Calculated properties

r²SCAN+rVV10 run on C18H18Eu2N2O22 in P-1 finished: μ_0M_s = 0.23 T
r²SCAN shifted to the HSE06 gap run on calcium oxide CaO₂ in C2/c, #15 finished: refractive index in the long-wavelength limit = 1.75, ε∞ = 3.05, n(589 nm) = 1.76, long-wavelength birefringence = 0.189, optical anisotropy Δn (589 nm) = 0.199, Abbe no. = 55; vs measured: CaO2 (tetragonal, I4/mmm): refractive index 1.895 (at 589 nm)
r²SCAN+rVV10 run on lead tin bromide PbSnBr₄ in C2/m, #12 finished: enthalpy of formation = -0.9 eV per atom
r²SCAN+rVV10 run on La2YSe3 in Fddd finished: shortest Y–Se bond length = 2.88 angstrom, shortest La–Se bond length = 2.99 angstrom